First-principles data

PET-OMAD-S (machine-learned potential) gives K2CuAs (Cmcm) ((001) plane strained biaxially by -0.75%) a lowest optical phonon at the zone centre (negative if imaginary) of 52.33 cm⁻¹.
SevenNet-0 (machine-learned potential) gives La2Sc4InGaN8 (Cmmm) a lowest optical phonon at the zone centre (negative if imaginary) of -102.8 cm⁻¹.